Ru(0001) with 1.0 F per nm² on its terrace, etch step *RuF + *F → RuF2(g) (the Ru is an adatom, and takes F from the terrace), 1.01 nm² cell by r2SCAN+rVV10 (remark: not checked against measurements) → reaction energy with the products still adsorbed 0.37 eV
reaction RhO(MeCp)* → Rh(MeCp)* + O* on Rh(211) by optB88-vdW//rev-vdW-DF2 (remark: this method puts whole depositions too far uphill) → ΔEr (each adsorbed species calculated separately) -0.46 eV